Relaxed structures from a DFT study of SiH(CH3)3 adsorbed on Ru(0001) precovered with 11.8 F per nm²

They can include metastable forms and reference structures, such as a clean host or a free molecule. Learned potentials proposed many of the starting structures, and made any amorphous part.

A slab (C3F12H10Ru64Si), relaxed in rev-vdW-DF2 with the first 32 atoms held:
90
Lattice="10.8425 0 0 -5.4212 9.3898 0 0 0 25" pbc="T T F"
Ru 0 1.565 6
Ru 2.711 1.565 6
Ru 5.421 1.565 6
Ru 8.132 1.565 6
Ru -1.355 3.912 6
Ru 1.355 3.912 6
Ru 4.066 3.912 6
Ru 6.777 3.912 6
Ru -2.711 6.26 6
Ru 0 6.26 6
Ru 2.711 6.26 6
Ru 5.421 6.26 6
Ru -4.066 8.607 6
Ru -1.355 8.607 6
Ru 1.355 8.607 6
Ru 4.066 8.607 6
Ru 1.355 0.783 8.138
Ru 4.066 0.783 8.138
Ru 6.777 0.783 8.138
Ru 9.487 0.783 8.138
Ru 0 3.13 8.138
Ru 2.711 3.13 8.138
Ru 5.421 3.13 8.138
Ru 8.132 3.13 8.138
Ru -1.355 5.477 8.138
Ru 1.355 5.477 8.138
Ru 4.066 5.477 8.138
Ru 6.777 5.477 8.138
Ru -2.711 7.825 8.138
Ru 0 7.825 8.138
Ru 2.711 7.825 8.138
Ru 5.421 7.825 8.138
Ru -0.011 1.568 10.268
Ru 2.728 1.568 10.278
Ru 5.421 1.563 10.277
Ru 8.134 1.566 10.269
Ru -1.358 3.913 10.267
Ru 1.359 3.912 10.263
Ru 4.07 3.91 10.266
Ru 6.779 3.915 10.305
Ru -2.714 6.266 10.277
Ru 0.001 6.268 10.263
Ru 2.715 6.267 10.262
Ru 5.427 6.272 10.272
Ru -4.064 8.597 10.286
Ru -1.348 8.605 10.296
Ru 1.36 8.608 10.266
Ru 4.068 8.607 10.293
Ru 1.348 0.837 12.304
Ru 6.778 0.772 12.325
Ru 9.485 0.781 12.339
Ru 5.356 3.1 12.322
Ru 8.216 3.082 12.338
Ru -0.012 3.154 12.309
Ru 2.735 3.151 12.329
Ru 1.359 5.449 12.284
Ru -1.347 5.489 12.323
Ru 4.058 5.482 12.316
Ru 6.766 5.57 12.329
Ru 0.046 7.797 12.325
Ru 2.701 7.789 12.332
Ru 4.059 0.759 12.364
Ru 5.421 7.829 12.387
Ru -2.688 7.857 12.367
F 6.816 3.917 13.776
F 4.067 2.418 13.934
F 1.358 4.001 13.905
F -1.388 2.432 13.95
F 6.722 6.976 13.962
F -2.047 9.001 13.996
F 4.662 9.015 13.99
H 2.682 7.58 14.147
F 6.731 1.021 14.214
F 1.317 1.168 14.183
F 4.163 5.268 14.224
F -1.429 5.383 14.226
F 0.11 7.688 14.231
H 0.774 5.9 15.765
Si 2.74 7.444 15.83
H 2.312 4.987 15.917
H 5.101 6.574 15.881
C 1.778 5.898 16.209
H 0.88 9.065 16.237
H 7.889 0.498 16.265
H 5.032 8.32 16.276
C 4.518 7.356 16.379
C 1.933 8.966 16.524
H 1.658 5.89 17.308
H 4.468 7.106 17.455
H 1.99 8.835 17.621

A slab (C3F12H10Ru64Si), relaxed in rev-vdW-DF2 with the first 32 atoms held:
90
Lattice="10.8425 0 0 -5.4212 9.3898 0 0 0 25" pbc="T T F"
Ru 0 1.565 6
Ru 2.711 1.565 6
Ru 5.421 1.565 6
Ru 8.132 1.565 6
Ru -1.355 3.912 6
Ru 1.355 3.912 6
Ru 4.066 3.912 6
Ru 6.777 3.912 6
Ru -2.711 6.26 6
Ru 0 6.26 6
Ru 2.711 6.26 6
Ru 5.421 6.26 6
Ru -4.066 8.607 6
Ru -1.355 8.607 6
Ru 1.355 8.607 6
Ru 4.066 8.607 6
Ru 1.355 0.783 8.138
Ru 4.066 0.783 8.138
Ru 6.777 0.783 8.138
Ru 9.487 0.783 8.138
Ru 0 3.13 8.138
Ru 2.711 3.13 8.138
Ru 5.421 3.13 8.138
Ru 8.132 3.13 8.138
Ru -1.355 5.477 8.138
Ru 1.355 5.477 8.138
Ru 4.066 5.477 8.138
Ru 6.777 5.477 8.138
Ru -2.711 7.825 8.138
Ru 0 7.825 8.138
Ru 2.711 7.825 8.138
Ru 5.421 7.825 8.138
Ru 0.001 1.57 10.283
Ru 2.721 1.569 10.279
Ru 5.42 1.568 10.291
Ru 8.124 1.57 10.276
Ru -1.356 3.917 10.281
Ru 1.359 3.917 10.276
Ru 4.07 3.914 10.288
Ru 6.775 3.913 10.287
Ru 5.422 6.244 10.279
Ru -2.706 6.26 10.283
Ru 0.003 6.259 10.272
Ru 2.71 6.259 10.277
Ru -4.054 8.602 10.286
Ru -1.353 8.609 10.285
Ru 1.353 8.611 10.285
Ru 4.055 8.602 10.284
Ru 4.045 0.742 12.348
Ru 1.343 0.786 12.312
Ru 6.795 0.751 12.333
Ru 9.483 0.779 12.306
Ru -0.003 3.124 12.329
Ru 2.689 3.119 12.335
Ru 5.428 3.127 12.323
Ru 8.15 3.113 12.341
Ru -1.347 5.471 12.326
Ru 1.353 5.462 12.324
Ru 6.787 5.514 12.345
Ru 0.006 7.814 12.346
Ru 5.42 7.844 12.292
Ru 4.053 5.518 12.35
Ru -2.698 7.827 12.357
Ru 2.706 7.816 12.351
F 4.035 2.376 13.909
F 6.811 2.408 13.924
F -1.356 2.548 13.943
F 1.364 2.483 13.935
F 5.41 4.74 13.908
F 5.45 9.317 13.927
F -3.77 6.873 13.973
F 3.725 6.859 13.985
F -2.343 9.202 14.014
F 2.465 9.291 13.987
H 0.055 7.83 14.148
F -1.447 5.316 14.225
F 1.426 5.284 14.227
H 4.492 0.968 15.745
H 6.281 1.036 15.683
Si 0.057 8.057 15.812
H -2.377 7.5 15.928
H 2.53 7.778 15.98
C 5.419 0.502 16.1
H 1.69 6.228 16.27
H -1.37 6.104 16.401
C -1.461 7.195 16.447
C 1.643 7.311 16.425
H 5.455 0.619 17.198
H -1.551 7.5 17.506
H 1.659 7.513 17.512

A slab (C3F12H10Ru64Si), relaxed in rev-vdW-DF2 with the first 32 atoms held:
90
Lattice="10.8425 0 0 -5.4212 9.3898 0 0 0 25" pbc="T T F"
Ru 0 1.565 6
Ru 2.711 1.565 6
Ru 5.421 1.565 6
Ru 8.132 1.565 6
Ru -1.355 3.912 6
Ru 1.355 3.912 6
Ru 4.066 3.912 6
Ru 6.777 3.912 6
Ru -2.711 6.26 6
Ru 0 6.26 6
Ru 2.711 6.26 6
Ru 5.421 6.26 6
Ru -4.066 8.607 6
Ru -1.355 8.607 6
Ru 1.355 8.607 6
Ru 4.066 8.607 6
Ru 1.355 0.783 8.138
Ru 4.066 0.783 8.138
Ru 6.777 0.783 8.138
Ru 9.487 0.783 8.138
Ru 0 3.13 8.138
Ru 2.711 3.13 8.138
Ru 5.421 3.13 8.138
Ru 8.132 3.13 8.138
Ru -1.355 5.477 8.138
Ru 1.355 5.477 8.138
Ru 4.066 5.477 8.138
Ru 6.777 5.477 8.138
Ru -2.711 7.825 8.138
Ru 0 7.825 8.138
Ru 2.711 7.825 8.138
Ru 5.421 7.825 8.138
Ru -0.005 1.561 10.263
Ru 2.72 1.559 10.308
Ru 5.422 1.559 10.272
Ru 8.134 1.566 10.271
Ru -1.357 3.917 10.271
Ru 1.36 3.906 10.264
Ru 4.066 3.907 10.268
Ru 6.784 3.922 10.278
Ru 0.013 6.25 10.319
Ru 2.715 6.247 10.261
Ru 5.425 6.249 10.298
Ru -2.708 6.251 10.262
Ru -4.074 8.608 10.259
Ru -1.344 8.608 10.264
Ru 1.349 8.608 10.261
Ru 4.072 8.615 10.266
Ru 1.272 0.753 12.307
Ru 6.828 0.78 12.299
Ru -0.006 3.126 12.322
Ru 5.439 3.113 12.348
Ru 8.132 3.123 12.312
Ru 2.712 3.179 12.321
Ru 1.465 5.395 12.343
Ru 4.052 5.444 12.307
Ru 2.71 7.782 12.3
Ru -2.727 7.866 12.299
Ru -0.016 7.902 12.349
Ru 5.417 7.851 12.316
Ru 4.181 0.717 12.356
Ru 9.47 0.764 12.356
Ru -1.448 5.473 12.357
Ru 6.86 5.475 12.386
F 2.744 1.554 13.762
F 0.098 6.223 13.755
F 0.031 0.005 13.944
F 5.393 6.241 13.851
F 8.061 0.597 13.973
F 2.678 4.62 13.983
F -2.677 5.506 14.044
F -0.287 9.202 14.035
H 5.355 2.977 14.146
F 0.136 3.134 14.229
F 8.157 3.058 14.217
F 2.721 7.42 14.189
F -2.818 8.098 14.195
Si 5.387 2.945 15.824
H 6.255 0.608 15.94
H 2.897 3.29 15.911
H 6.928 4.904 15.893
H 3.327 1.563 16.107
H 7.58 1.795 16.116
H 5.222 5.421 16.081
C 3.631 2.593 16.334
C 5.954 4.64 16.324
C 6.532 1.585 16.354
H 3.619 2.716 17.431
H 6.065 4.607 17.422
H 6.419 1.531 17.452

A slab (C3F12H10Ru64Si), relaxed in rev-vdW-DF2 with the first 32 atoms held:
90
Lattice="10.8425 0 0 -5.4212 9.3898 0 0 0 25" pbc="T T F"
Ru 0 1.565 6
Ru 2.711 1.565 6
Ru 5.421 1.565 6
Ru 8.132 1.565 6
Ru -1.355 3.912 6
Ru 1.355 3.912 6
Ru 4.066 3.912 6
Ru 6.777 3.912 6
Ru -2.711 6.26 6
Ru 0 6.26 6
Ru 2.711 6.26 6
Ru 5.421 6.26 6
Ru -4.066 8.607 6
Ru -1.355 8.607 6
Ru 1.355 8.607 6
Ru 4.066 8.607 6
Ru 1.355 0.783 8.138
Ru 4.066 0.783 8.138
Ru 6.777 0.783 8.138
Ru 9.487 0.783 8.138
Ru 0 3.13 8.138
Ru 2.711 3.13 8.138
Ru 5.421 3.13 8.138
Ru 8.132 3.13 8.138
Ru -1.355 5.477 8.138
Ru 1.355 5.477 8.138
Ru 4.066 5.477 8.138
Ru 6.777 5.477 8.138
Ru -2.711 7.825 8.138
Ru 0 7.825 8.138
Ru 2.711 7.825 8.138
Ru 5.421 7.825 8.138
Ru 0.005 1.562 10.275
Ru 2.719 1.563 10.268
Ru 5.422 1.566 10.308
Ru 8.131 1.554 10.27
Ru -1.346 3.918 10.27
Ru 1.35 3.913 10.269
Ru 4.062 3.912 10.258
Ru 6.767 3.918 10.262
Ru -2.711 6.259 10.308
Ru -0.003 6.251 10.269
Ru 2.709 6.261 10.315
Ru 5.419 6.263 10.258
Ru -4.06 8.601 10.268
Ru -1.363 8.612 10.262
Ru 1.362 8.615 10.269
Ru 4.063 8.612 10.269
Ru 4.031 0.723 12.343
Ru 1.369 0.775 12.312
Ru 9.514 0.833 12.321
Ru -0.03 3.082 12.321
Ru 2.692 3.129 12.323
Ru 8.099 3.149 12.302
Ru 5.393 3.19 12.317
Ru 1.258 5.438 12.332
Ru 4.168 5.418 12.329
Ru 6.711 5.473 12.316
Ru 0.017 7.815 12.325
Ru 5.413 7.841 12.323
Ru -2.677 7.884 12.343
Ru 2.696 7.93 12.332
Ru 6.84 0.724 12.366
Ru -1.273 5.452 12.366
F 2.792 6.212 13.725
F 5.506 1.652 13.811
F -2.743 6.144 13.811
F -0.821 2.037 13.99
F 5.354 4.734 13.966
F 0.018 4.939 14.028
F -1.959 8.955 14.043
F 2.505 9.25 14.028
H 0.253 7.677 14.128
F 1.322 0.802 14.202
F 2.75 3.245 14.231
F 7.798 3.324 14.189
F 5.341 7.733 14.231
Si 0.196 7.709 15.792
H 4.708 0.634 16.011
H 6.5 0.655 15.971
H -1.38 5.773 15.972
H 1.765 5.77 15.998
H -2.263 7.334 16.011
H 2.661 7.323 15.998
C 5.617 0.103 16.317
C -1.346 6.814 16.317
C 1.742 6.818 16.323
H 5.644 0.083 17.421
H -1.315 6.802 17.422
H 1.724 6.829 17.428

A slab (C3F12H10Ru64Si), relaxed in rev-vdW-DF2 with the first 32 atoms held:
90
Lattice="10.8425 0 0 -5.4212 9.3898 0 0 0 25" pbc="T T F"
Ru 0 1.565 6
Ru 2.711 1.565 6
Ru 5.421 1.565 6
Ru 8.132 1.565 6
Ru -1.355 3.912 6
Ru 1.355 3.912 6
Ru 4.066 3.912 6
Ru 6.777 3.912 6
Ru -2.711 6.26 6
Ru 0 6.26 6
Ru 2.711 6.26 6
Ru 5.421 6.26 6
Ru -4.066 8.607 6
Ru -1.355 8.607 6
Ru 1.355 8.607 6
Ru 4.066 8.607 6
Ru 1.355 0.783 8.138
Ru 4.066 0.783 8.138
Ru 6.777 0.783 8.138
Ru 9.487 0.783 8.138
Ru 0 3.13 8.138
Ru 2.711 3.13 8.138
Ru 5.421 3.13 8.138
Ru 8.132 3.13 8.138
Ru -1.355 5.477 8.138
Ru 1.355 5.477 8.138
Ru 4.066 5.477 8.138
Ru 6.777 5.477 8.138
Ru -2.711 7.825 8.138
Ru 0 7.825 8.138
Ru 2.711 7.825 8.138
Ru 5.421 7.825 8.138
Ru 0.006 1.569 10.27
Ru 2.707 1.567 10.271
Ru 5.428 1.568 10.271
Ru 8.129 1.567 10.271
Ru -1.35 3.909 10.303
Ru 1.356 3.905 10.27
Ru 4.072 3.909 10.299
Ru 6.777 3.906 10.27
Ru -2.704 6.263 10.27
Ru -0.004 6.262 10.271
Ru 2.717 6.263 10.269
Ru 5.418 6.262 10.27
Ru -4.06 8.604 10.298
Ru -1.355 8.6 10.271
Ru 1.36 8.604 10.297
Ru 4.066 8.601 10.269
Ru 1.35 0.803 12.322
Ru 4.068 0.781 12.32
Ru 6.773 0.797 12.32
Ru 9.489 0.78 12.32
Ru 2.69 3.125 12.322
Ru 8.105 3.122 12.323
Ru -1.362 5.504 12.322
Ru 1.357 5.478 12.32
Ru 4.061 5.496 12.316
Ru 6.775 5.477 12.32
Ru -0.015 7.821 12.32
Ru 5.403 7.82 12.316
Ru 0.074 3.088 12.36
Ru 5.489 3.093 12.358
Ru -2.647 7.785 12.357
Ru 2.768 7.791 12.351
F -1.291 3.874 13.844
F 4.127 3.861 13.855
F -1.37 7.043 13.95
F 4.056 7.051 13.947
F -3.993 8.588 13.856
F 1.407 8.573 13.865
F 1.344 2.356 13.953
F 6.769 2.358 13.95
F 4.071 0.78 14.225
F 9.496 0.772 14.228
F 1.357 5.483 14.228
F 6.771 5.473 14.228
H 3.545 5.316 15.874
H 5.804 7.527 15.901
H 2.797 8.354 15.99
C 3.649 5.287 16.969
C 5.792 7.514 17
C 2.797 8.252 17.085
H 4.427 4.551 17.222
H 6.568 6.811 17.339
H 2.694 4.938 17.389
H 1.79 7.943 17.402
H -4.788 8.52 17.36
H 3.006 9.242 17.518
Si 4.092 6.996 17.622
H 4.124 6.943 19.122
